Calculated properties

H2PO4⁻ attack on a Si(OSiH3)2(OH)-OH cluster representing SiO2 with Si–O bond rupture in aqueous medium, 3 added explicit waters, c(etchant) = 1 mol/L, along the associative path; B3LYP-D4/C-PCM (remark: this method missed its lab check); Gibbs energy rise at 25 °C (between the two points that set ωB97M-V's barrier) 56.0 kJ/mol
aqueous-phase oxidation of Si(SiH3)(OH)2-SiH3 (a model cluster for silicon) by HO2⁻ at the Si-Si bond, +1 explicit H2O, [etchant] = 1 M, multi-step oxidation mechanism; B3LYP-D4/C-PCM (remark: this method missed its lab check; rough, as its top isn't a saddle; with so few waters the barrier may be far off); Gibbs energy rise at 25 °C (between the two points that set ωB97M-V's barrier) 33.1 kJ/mol
the aqueous oxidation of the Si-H bond of Si(SiH3)2(OH)-H (a cluster model of silicon) by H2SO5, 3 further explicit waters, etchant at 1 mol/L, its parts already together, multistep oxidation; B3LYP-D4/C-PCM (remark: this method missed its lab check); Gibbs energy rise at 25 °C (between the two points that set ωB97M-V's barrier) 100.5 kJ/mol
aqueous oxidation of the Si-P bond of SiH2(OH)-PH2 (a cluster model of phosphorus-doped silicon) by H2O2 with HCl, 1 mol dm⁻³ preassociated etchant, 3 further water molecules treated explicitly, oxidation in more than one elementary step; B3LYP-D4/C-PCM (remark: this method missed its lab check); Gibbs energy rise at 25 °C (between the two points that set ωB97M-V's barrier) 79.8 kJ/mol
aqueous cleavage of the Si-H bond of Si-H at a corner of a ten-atom cage cut from silicon and capped with H, as on a (111) face (a cluster model of silicon) by water (helped by H3PO4), 3 added explicit waters, c(etchant) = 1 mol/L, along the associative path; B3LYP-D4/C-PCM (remark: this method missed its lab check); Gibbs energy rise at 25 °C (between the two points that set ωB97M-V's barrier) 167.1 kJ/mol
the aqueous cleavage of the Si-O bond of Si(NH2)3-OSiH3 (a cluster model of silicon oxynitride) by F⁻ with NH4⁺, 3 further explicit waters, etchant at 1 mol/L, its parts already together, associative path; B3LYP-D4/C-PCM (remark: this method missed its lab check; probably overstates the barrier, as another protonated group would leave first); Gibbs energy rise at 25 °C (between the two points that set ωB97M-V's barrier) 50.9 kJ/mol
the aqueous cleavage of the Si-O bond of Si(CH3)(OH)2-OSiH3 (a cluster model of a low-k organosilicate) by water, no further explicit waters, etchant at 1 mol/L, associative path; B3LYP-D4/C-PCM (remark: this method missed its lab check); Gibbs energy rise at 25 °C (between the two points that set ωB97M-V's barrier) 160.5 kJ/mol
Si-N bond scission by aqueous HF in Si(NH2)3-NH2 (a model cluster for Si3N4), 1 further explicit water, etchant at 1 mol/L, associative path; B3LYP-D4/C-PCM (remark: this method missed its lab check; ωB97M-V's Si-N barriers are far below those from measured etch rates); Gibbs energy rise at 25 °C (between the two points that set ωB97M-V's barrier) 10.7 kJ/mol
Si-Ge bond oxidation in an aqueous medium with Br2 as the oxidizing agent (SiGe represented by a SiH2(GeH3)-GeH3 cluster), one-step oxidation pathway at c_etchant = 1 M, model with 3 additional explicit H₂O; B3LYP-D4/C-PCM (remark: this method missed its lab check; ωB97M-V's barriers for Ge and SiGe are far above those from measured etch rates); Gibbs energy rise at 25 °C (between the two points that set ωB97M-V's barrier) 80.5 kJ/mol
wet-chemical scission of the organosilicate low-k model compound Si(OSiH3)(CH3)2–OSiH3 at its Si–O bond by HF combined with H3PO4 in aqueous medium, 1 M pre-complexed etchant, +3 explicit H2O, associative route; B3LYP-D4/C-PCM (remark: this method missed its lab check); Gibbs energy rise at 25 °C (between the two points that set ωB97M-V's barrier) 90.6 kJ/mol